Simulation summary

cubic molybdenum nickel silicide MoNiSi (F-43m, #216); MACE-MPA-0 (machine-learned potential); lowest optical-branch frequency at the BZ center (negative for an imaginary mode): 173.4 cm⁻¹
monoclinic BaHg2Si2Se7 (Pc, #7), +3% biaxial strain in (001), no Poisson relaxation; GGA-PBEsol; mean nearest-neighbour distance: 2.426 angstrom; smallest first-neighbour distance of mercury: 2.513 angstrom; maximum first-shell bond length around mercury: 2.707 angstrom
monoclinic Pt-Ni-Cu compound PtNiCu2 (C2/m, #12), at p = 1.5 GPa; WC; D(EF): 0.587 states/eV per atom; ⟨vF⟩: 4.595 10⁵ m/s
monoclinic Sb4Se3Te3 (C2, #5); GGA-PBEsol (remark: doubtful: the gap is so narrow that the bands may be crossed or inverted); computed electronic band gap: 0.07 eV; vs experiment: Sb2Se1.5Te1.5 (alloy): optical gap 0.09 eV (optical properties)
trigonal W4S7Se (P3m1, #156), uniaxial strain ε = -3% along [11-20]; optB88-vdW; directionally averaged hole effective mass (harmonic mean): 1.011 mₑ
SrAg2ZrS4 (Cmm2); GGA-PBE; formation enthalpy: -1.12 eV atom⁻¹
orthorhombic Ag-Cu-Sn compound AgCu5Sn2 (Amm2, #38); RPBE; computed electronic band gap: 0.00 eV
LuZn3PAs2 (P-6m2), +0.5% uniaxial strain along [0001]; DFT-LDA; E_strained − E_unstrained: 0.284 meV per atom; uniaxial normal stress (compression negative): 0.858 GPa
ZnGeO2 (Cmc21); HSE06@PBE; computed direct gap Eg,dir: 3.026 eV
tetragonal strontium hafnium titanium oxide Sr2HfTiO6 (I4/m, #87), biaxial ε∥ = -1.5%, (001) plane; LAK (remark: doubtful); directionally averaged hole effective mass (harmonic mean): 1.998 mₑ
tetragonal vanadium chromium boride V2CrB2 (P4/mbm, #127); GGA-PBE; V/N: 9.6 Å³ per atom
rock-salt SiC; GGA-PBE; density of states N(E) averaged over approximately EF ± 0.2 eV: 0.153 states/eV per atom; ⟨vF⟩: 4.992 10⁵ m/s; relative total energy (R3m phase taken as zero): 743.3 meV per atom
monoclinic GeSi9C2 (Cm, #8); PET-OMAD-S (machine-learned potential); G_VRH: 63.36 GPa; Young's modulus (Voigt–Reuss–Hill average): 158.8 GPa; Hill-averaged Poisson ratio: 0.253; empirically predicted hardness HV: 9.568 GPa; polycrystalline longitudinal sound velocity: 8.065 km s⁻¹; transverse wave speed cT in a polycrystalline solid: 4.636 km s⁻¹
hexagonal niobium tungsten sulfide NbWS4 (P-6m2, #187); r²SCAN (remark: doubtful: it includes the strain energy of another functional's geometry); formation enthalpy: -1.01 eV atom⁻¹
monoclinic Mo-Pt compound MoPt5 (Cm, #8), biaxial ε∥ = +2%, (001) plane; DFT-LDA; V/N: 14.9 Å³ per atom
rhombohedral lanthanum iron selenide LaFeSe3 (R3m, #160); GGA-PBE; formation enthalpy: -0.89 eV atom⁻¹